We ran PBEsol (partly with r2SCAN force constants) + T-matrix and Boltzmann transport on a substitutional P impurity at the C site in 4H-SiC (4H polytype, quasicubic carbon site, +1 charge state, defect density 1 × 10²⁰ cm⁻³, without phonon-electron scattering, orientational average) (remark: the same calculation in r2SCAN missed its lab check on dopants that give free carriers; the defect's scattering is probably a little low) and found that its lattice thermal conductivity at 300 K (with only the defect's force-constant change) is 331 W/(m K).